Calculated properties

Formula; Space group; Case; Functional; Remark; Result
cubic Si; Fd-3m, #227; interstitial platinum atom at a 90° Shockley partial dislocation, Burgers vector 1/6⟨112⟩, line along ⟨110⟩, glide plane (111), core structure: glide set, with the single-period reconstruction, one defect per 15.4 Å of line; HSE06 on r2SCAN geometries; "the same calculation in r2SCAN missed its lab check; the clean core has a lower form, which was corrected for"; "binding energy to the dislocation (positive = attractive) at a Fermi level 0.1 eV above the VBM 1.23 eV; binding energy to the dislocation (positive = attractive) at a Fermi level 0.98 eV above the VBM 1.31 eV"
cubic GaAs; F-43m, #216; zinc interstitial at the Ga-core Lomer edge dislocation, Burgers vector 1/2⟨110⟩, line along ⟨110⟩, glide plane (001), core structure: 5/7 ring, one defect per 16.0 Å of line; DFT (r2SCAN); "this method missed its lab check in Si; may be much too strong, as the cell's other dislocations add to the shear; the crystal between the cell's cores is strongly sheared"; Eb to the dislocation (q = 0, Eb > 0 attractive) 1.66 eV